First-principles data

## Ba3InS4Cl (I4/mcm)
hybrid DFT (HSE06) results
high-frequency relative permittivity: 4.59
refractive index (RI): 2.14
double refraction: 0.059
reflectance in the transparent region below the gap: 0.132
α_el: 32.6 Å³ per formula unit

## TeO3 (C2/m)
r2SCAN+rVV10 results
highest lattice vibrational frequency: 726 1/cm
highest Γ-point LO phonon wavenumber: 726 1/cm
mean vibrational frequency: 425 1/cm
Debye temperature Θ_D based on the mean phonon frequency ⟨ω⟩: 815 K
largest gap in the phonon spectrum: 106 1/cm
energy of zero-point lattice vibrations: 79.0 meV/atom

## Al2CO (R-3m)
DFT (r2SCAN) results
ν of the strongest IR band: 717 1/cm
I_IR of the strongest band: 2599 km/mol
total IR intensity: 5227 km/mol
maximum polar-mode LO frequency ω_LO: 931 1/cm

## AgZnAlF6 (P-31c), hole transport
r2SCAN+SOC results
remark: The holes are so heavy that they may hop rather than move in bands, which the calculation assumes
thermopower at 300 K for a doping level of 1e+18 cm⁻³: 812 μV/K
thermopower at 300 K for a doping level of 1e+19 cm⁻³: 614 μV/K
thermopower at 300 K for a doping level of 1e+20 cm⁻³: 415 μV/K
thermopower at 300 K for a doping level of 1e+21 cm⁻³: 215 μV/K

## In4As3P (Pmm2)
r2SCAN+rVV10 results
In RMS displacement per axis at 298 K: 0.110 Å
As RMS displacement per axis at 298 K: 0.102 Å
P RMS displacement per axis at 298 K: 0.100 Å

## Ga2Ti5N3 (R-3m)
DFT (r2SCAN) results
atomic volume: 12.2 A^3/atom

## Zn4TeSe2S (I-42m), at T = 300 K
DFT (r2SCAN) results
a-axis lattice thermal conductivity of a single 100 nm grain: 5.3 W/mK
lattice thermal conductivity along the b axis within a single 100 nm grain: 5.3 W/mK
c-axis lattice thermal conductivity of a single 100 nm grain: 4.9 W/mK

## CdZrF6 (Fm-3m), free carriers (electrons)
HSE06+SOC results
(PF/τ)_max (600 K, abs(S) ≥ 100 μV/K): 9.5 ×10¹⁰ W/(m K² s)

## BaPdWO6 (P312)
DFT (r2SCAN) results
elastic stiffness constant C11: 186 GPa
elastic stiffness constant C12: 98.8 GPa
elastic stiffness constant C13: 62.0 GPa
elastic stiffness constant C33: 107 GPa
elastic stiffness constant C44: 33.6 GPa
elastic stiffness constant C15: -14.3 GPa

## VWSe2S2 (P-6m2), at T = 600 K
r2SCAN+rVV10 results
a-axis lattice thermal conductivity of a single 100 nm grain: 21 W/mK
lattice thermal conductivity along the b axis within a single 100 nm grain: 21 W/mK
c-axis lattice thermal conductivity of a single 100 nm grain: 0.48 W/mK

## SrCu3O4 (Cmmm), at T = 600 K
DFT (r2SCAN) results
median group velocity of heat-carrying phonons along the direction of lowest thermal conductivity: 1.9 km/s
median relaxation time τ of the heat carriers in the most thermally resistive direction: 4.1 ps

## LiHoO2 (P21/c), at 600 K
DFT (r2SCAN) results
phonon frequency below which 50% of the heat is carried for a grain size of 100 nm: 66 1/cm
phonon frequency below which 90% of the heat is carried for a grain size of 100 nm: 304 1/cm

## Ag2CdP2S6 (C2/c)
r2SCAN+rVV10 results
Ag-projected mean phonon frequency: 76 1/cm
Cd-projected mean phonon frequency: 89 1/cm
P-projected mean phonon frequency: 397 1/cm
S-projected mean phonon frequency: 254 1/cm

## YScGe2O7 (C2)
DFT (r2SCAN) results
elastic stiffness constant C44: 42.1 GPa
elastic stiffness constant C55: 74.1 GPa
elastic stiffness constant C66: 51.4 GPa
elastic stiffness constant C15: -4.9 GPa
elastic stiffness constant C25: 38.8 GPa
elastic stiffness constant C35: 18.3 GPa

## Y4C7 (P2_1/c), free carriers (electrons)
r2SCAN+SOC results
remark: The undoped crystal's own electrons and holes change the coefficient by 10 μV/K or more up to 10¹⁹ per cm³ at 300 K, up to 10¹⁹ at 600 K and up to 10²⁰ at 900 K, and the second set's often at heavier doping and lower temperature too. Those values hang on the gap, and on giving electrons and holes the same relaxation time. r2SCAN usually makes a gap too narrow. HSE06 gives these bands a gap of 0.33 eV
highest power factor normalised by the relaxation time at 300 K: 4.3 ×10¹⁰ W/(m K² s)
highest power factor normalised by the relaxation time at 600 K: 14 ×10¹⁰ W/(m K² s)
highest power factor normalised by the relaxation time at 900 K: 26 ×10¹⁰ W/(m K² s)

## RbLiHfS3 (Cmcm), at 300 K
DFT (r2SCAN) results
third-order force as a percentage of the second-order force for classical thermal displacements: 21
percent 4-phonon contribution to τ⁻¹ of heat-carrying phonons: 11
percentage of lattice thermal conductivity from wave-like tunnelling: 6

## KGdS2 (R-3m), at T = 300 K
r2SCAN+rVV10 results
a-axis lattice thermal conductivity of a single 100 nm grain: 4.5 W/mK
lattice thermal conductivity along the b axis within a single 100 nm grain: 4.5 W/mK
c-axis lattice thermal conductivity of a single 100 nm grain: 1.6 W/mK

## InP5 (Pmc2_1), free carriers (electrons)
r2SCAN+SOC results
remark: The undoped crystal's own electrons and holes change the coefficient by 10 μV/K or more up to 10¹⁸ per cm³ at 600 K and up to 10¹⁹ at 900 K, and the second set's often at heavier doping and lower temperature too. Those values hang on the gap, and on giving electrons and holes the same relaxation time. r2SCAN usually makes a gap too narrow. HSE06 gives these bands a gap of 0.90 eV
highest power factor normalised by the relaxation time at 300 K: 9.8 ×10¹⁰ W/(m K² s)
highest power factor normalised by the relaxation time at 600 K: 25 ×10¹⁰ W/(m K² s)
highest power factor normalised by the relaxation time at 900 K: 37 ×10¹⁰ W/(m K² s)

## InGaP2S8 (P222)
r2SCAN and r2SCAN+rVV10 results
high-frequency relative permittivity: 4.05
vibrational part of the static dielectric constant: 1.54
refractive index (RI): 2.01
double refraction: 0.137
reflectance in the transparent region below the gap: 0.113
α_el: 38.9 Å³ per formula unit

## K3AcBi2S6 (C2/m)
r2SCAN+rVV10 results
calculated bandgap: 2.73 eV

## Y2P4O13 (C2221)
DFT (r2SCAN) results
maximum Pockels coefficient r_max: 0.05 pm/V
max. electro-optic FOM (n³r): 0.22 pm/V
maximum electro-optic figure of merit n³r/ε (ε along the field): 0.03 pm/V

## NaHoS2 (R-3m)
DFT (r2SCAN) results
ν of the strongest IR band: 188 1/cm
I_IR of the strongest band: 1129 km/mol
total IR intensity: 1477 km/mol
maximum polar-mode LO frequency ω_LO: 313 1/cm

## Ag2CdSiSe3S (Cm)
HSE06+SOC results
electrical conductivity per relaxation time σ/τ of the undoped material in its most conductive direction at 900 K: 0.00058 ×10¹⁸ per Ω m s
intrinsic conductivity per relaxation time σ/τ at 900 K along the second most conductive axis: 0.00053 ×10¹⁸ per Ω m s
lowest principal conductivity over scattering time at 900 K without doping: 0.00041 ×10¹⁸ per Ω m s

## Ba3MgW2O9 (C2)
hybrid DFT (HSE06) results
high-frequency relative permittivity: 5.73
refractive index (RI): 2.39
double refraction: 0.165
reflectance in the transparent region below the gap: 0.169
α_el: 29.6 Å³ per formula unit

## Mg3NF3 (Pm-3m)
DFT (r2SCAN) results
ν of the strongest IR band: 318 1/cm
I_IR of the strongest band: 1929 km/mol
total IR intensity: 2991 km/mol
maximum polar-mode LO frequency ω_LO: 706 1/cm

## Pb4ZrTi3O12 (I4mm), free carriers (electrons)
r2SCAN+SOC results
thermopower at 900 K for a doping level of 1e+18 cm⁻³: -711 μV/K
thermopower at 900 K for a doping level of 1e+19 cm⁻³: -513 μV/K
thermopower at 900 K for a doping level of 1e+20 cm⁻³: -314 μV/K
thermopower at 900 K for a doping level of 1e+21 cm⁻³: -119 μV/K

## ThCr2Si2-type SrCo2Si2 (I4/mmm)
DFT (r2SCAN) results
vibrational Helmholtz free energy at 50 K: 46 meV/atom
vibrational Helmholtz free energy at 100 K: 44 meV/atom
vibrational Helmholtz free energy at 200 K: 31 meV/atom
vibrational Helmholtz free energy at 298 K: 10 meV/atom
vibrational Helmholtz free energy at 600 K: -97 meV/atom
vibrational Helmholtz free energy at 1000 K: -297 meV/atom

## SrBe13 (Fm-3c)
DFT (r2SCAN) results
superconducting transition temperature for μ* = 0.10: 0.00 K
superconducting transition temperature for μ* = 0.16: 0.00 K

## 2H-CuInO2 (P63/mmc), at 600 K
DFT (r2SCAN) results
lattice contribution to the thermal conductivity: 13 W/mK
isotope-pure lattice thermal conductivity (LTC): 13 W/mK
κ_ph with boundary scattering for 100 nm grains: 7.6 W/mK
thermal diffusivity α (lattice only): 4.6 mm²/s
C_V/V: 2.85 MJ/(m³ K)
heat-capacity-weighted anharmonic phonon linewidth as a percentage of frequency: 2.6

## Pd2AuF8 (C2/m)
r2SCAN and HSE06 results
ν of the strongest IR band: 516 1/cm
I_IR of the strongest band: 1518 km/mol
total IR intensity: 3109 km/mol
maximum polar-mode LO frequency ω_LO: 603 1/cm

## KAs4O6Br (P6/mmm), free carriers (electrons)
HSE06+SOC results
(PF/τ)_max (300 K, abs(S) ≥ 100 μV/K): 18 ×10¹⁰ W/(m K² s)

## CdGeAsP (I212121)
DFT (r2SCAN) results
elastic stiffness constant C11: 99.4 GPa
elastic stiffness constant C12: 50.1 GPa
elastic stiffness constant C13: 53.1 GPa
elastic stiffness constant C22: 104 GPa
elastic stiffness constant C23: 53.5 GPa
elastic stiffness constant C33: 90.7 GPa